formula	symmetry	method	result
LaIrGe	P63/mmc	r²SCAN	nearest-neighbour bond length d(Ir–Ge) 2.46 Å; nearest-neighbour bond length d(La–Ge) 3.27 Å
Fe2Ni7	P-31m	r²SCAN	nearest-neighbour bond length d(Fe–Ni) 2.47 Å; shortest Ni–Ni distance 2.47 Å
CuTiF6	C2/c	r²SCAN	nearest-neighbour bond length d(Ti–F) 1.83 Å; nearest-neighbour bond length d(Cu–F) 1.92 Å
Sc2Cu2Ga	Immm	r²SCAN	shortest Cu–Cu distance 2.39 Å; nearest-neighbour bond length d(Cu–Ga) 2.46 Å; nearest-neighbour bond length d(Sc–Cu) 2.77 Å